Crystal & Symmetry & Method & Zr-4d N(E$_F$) per eV per Zr atom & Pd-4d N(E$_F$) per eV per Pd atom & Sn-5s N(E$_F$) per eV per Sn atom & Sn-5p N(E$_F$) per eV per Sn atom \\
\hline
Sn$_2$PdZr$_6$ & P-62m & r2SCAN & 0.93 & 0.14 & 0.010 & 0.22 \\